compound, space group, system, method, result
GaAl6As7, R3, "neutral Al vacancy (site 2 of 2), 56-atom supercell", HSE06, calculated maximum bandgap in the neighbourhood of the Fermi energy 1.093 eV; calculated HOMO-LUMO gap 0.622 eV; net spin magnetisation per cell 3 μB; highest spin moment of any atom 0.346 μB
BeZn3Te4, P-4m2, -, BLYP+U, calculated maximum bandgap in the neighbourhood of the Fermi energy 1.798 eV; calculated HOMO-LUMO gap 1.798 eV
LiSr2AgO4, P4/mmm, "neutral interstitial O, 32-atom supercell", HSE06, calculated maximum bandgap in the neighbourhood of the Fermi energy 2.248 eV; calculated HOMO-LUMO gap 2.248 eV
Bi2Ge3O9, P63/m, "Nb substituting for Ge, 1 in 6", rVV10, calculated maximum bandgap in the neighbourhood of the Fermi energy 2.628 eV; calculated HOMO-LUMO gap 0.000 eV